First-principles data

- Lu-doped tetragonal (P42/nmc) HfO₂ with Lu on 6.25% of cation sites and compensating vacancies on 1.56% of O sites, -2% biaxial strain relative to the polar phase's (111) plane, lowest-energy orientation for this phase, one Hf₃₀Lu₂O₆₃ SQS cell: DFT (LDA) (remark: the same calculation in r2SCAN+rVV10 missed its lab check; the tetragonal cell is distorted, and is tetragonal only on average) one third of the trace of the static dielectric tensor at fixed strain 35.7, clamped static out-of-plane κ for a fourfold axis about 55° to the film normal 42.3, minimum principal static dielectric constant (clamped, constant strain) 20.0, intermediate principal component of the static permittivity tensor (clamped) 35.1, largest principal static relative permittivity ε^S 51.8
- In-Ga-Zn oxide (amorphous, 3:2:1 metal atomic ratio), O atom (bonded to 2 In, 1 Ga and 1 Zn; 3.94 Å from the defect) at an O vacancy holding one H (charge +1; as H on metal; the missing O was bonded to 2 In, 1 Ga and 1 Zn; nearest metals Ga at 1.8 Å, Zn at 2.1 Å, In at 2.2 Å, In at 2.5 Å and In at 3.4 Å): DFT-r2SCAN (remark: such values missed their lab check; a learned potential made the glass) NQCC C_Q for ¹⁷O -3.77 MHz, EFG asymmetry parameter η 0.22
- monoclinic HfO2 (space group P21/c), Si on Hf's site next to Ti on Hf's site, charge -1, spin 1/2, about C1 symmetry, nucleus: Hf with 7 O at 2.06 to 2.24 Å, 3.34 Å from the atom with the most spin: DFT-HSE06 (remark: hardly checked against measurements for such a metal; the isotropic part lacks core polarization) isotropic hyperfine coupling constant of ¹⁷⁷Hf 4.50 MHz, axial part (A∥ − A_iso)/2 of the ¹⁷⁷Hf hyperfine tensor -0.15 MHz
- clean (100) surface of germanium with p(2×2) ordering of buckled dimers, C atom (in C6H14N; bonded to 3 H and C; one of 4 alike) of the adsorbed product of the step SiH3(NiPr2) → SiH3* + NiPr2*, adsorbed at an areal density of 0.78/nm²: PBEsol ΔSCF on r2SCAN+rVV10 geometries (remark: not checked against measurements; the product may have lower forms) C 1s binding energy minus that of C bonded to 3 H and C in gaseous SiH₃(NiPr₂) -1.16 eV
- amorphous SiO₂ bearing 4.1 OH groups per square nanometer, C atom (in C6H16N2Zr; bonded to 3 H and N; one of 2 alike) of the adsorbed product of the step O-H* + O-Zr(NEtMe)3* → (O)2Zr(NEtMe)2* + HNEtMe (earlier: Zr(NEtMe)4 binds at O-H and loses NEtMe as HNEtMe), adsorbed at an areal density of 0.69/nm²: HSE06 ΔSCF on r2SCAN+rVV10 geometries (remark: its lab check passed, but had no case like this; one small patch, and a learned potential made the glass; the surface is metastable, as it has a lower form; the product may have lower forms) BE(C 1s) relative to E_vac of the surface prior to adsorption (single-line experimental calibration) 290.82 eV
- Ca/Ge co-substituted wurtzite AlN with cation-site fractions of 4.17% Ca and 4.17% Ge, 0 GPa, one Al₄₄Ca₂Ge₂N₄₈ quasirandom supercell, lowest of the unconstrained ferroelectric switching paths found, 48 formula units: r2SCAN+rVV10 transition-state cell volume normalised by the number of cation sites 21.66 Å³, axial ratio c/a at the transition state 1.611, theoretical energy band gap (at the transition state) 3.62 eV
- diffusion of the pair of substitutional Ta and a vacancy on Si sites along the (114)[1-10] symmetric tilt grain boundary in C11b MoSi2: RPBE (remark: not checked against measurements; may depend on the cell's width) migration barrier along [1-10] 2.70 eV, excess migration barrier over bulk for the easiest direction 1.54 eV
- In-Ga-Zn oxide (amorphous, 1:1:2 metal atomic ratio), O atom (bonded to 1 Ga and 2 Zn at 1.82 to 1.95 Å), defect-free, melt-quenched sample 8: DFT-r2SCAN (remark: such values missed their lab check; a learned potential made the glass; the sign means little, as η is near 1) NQCC C_Q for ¹⁷O 4.78 MHz, EFG asymmetry parameter η 0.93
- bare m-ZrO₂(-111) surface, Si atom (in CH3Cl2Si; bonded to C and 2 Cl, and to O of the surface) of reacted SiMeCl3 (split into CH3Cl2Si (on O and Zr) and Cl (on Zr)), adsorbed at an areal density of 0.75/nm²: r2SCAN+rVV10 (remark: other products may be lower) r(Si-C) 1.83 Å, smallest bond length d(Si–Cl) 2.09 Å, max. Si-Cl bond distance 2.11 Å, adsorbate–surface Si–O bond length 1.60 Å, height h above the top non-H atom of the adsorbate-free slab 1.6 Å
- CoSi2 (space group Fm-3m), antisite disorder, long-range order parameter 0.74, where 1 is ordered and 0 random, begun with parallel moments: DFT-PBEsol (remark: not fully relaxed) mass per unit volume 4.94 g/cm³, volume change relative to the perfect crystal with the same number of lattice sites (uncertainty at least 0.5 percentage points) 3.1 %
- alpha-Al₂O₃, Ge_Al–C_O complex, charge +1, spin 1, about C1 symmetry, nucleus: C with 1 Ge at 1.86 Å and 3 Al at 1.98 to 2.19 Å, part of the defect and with the most spin: DFT-HSE06 ¹³C hyperfine tensor eigenvalue with the smallest absolute value -39.1 MHz, A(¹³C) principal value (second largest in magnitude) 62.5 MHz, largest-magnitude principal value of the ¹³C hyperfine tensor 71.5 MHz, core-polarization correction to the ¹³C Fermi-contact hyperfine coupling -80.5 MHz
- bare Co(0001), ordered monolayer of the thiol C11H25NS (R-SH → RS* + ½ H2, R = 11-aminoundecyl), 4.76 molecules per nm², 1 per cell: r2SCAN+rVV10 on rev-vdW-DF2 geometries (remark: not checked against measurements; uncertain by about 0.2 μB) spin moment of the ferromagnetic slab after coating minus that before 0.0 μB per molecule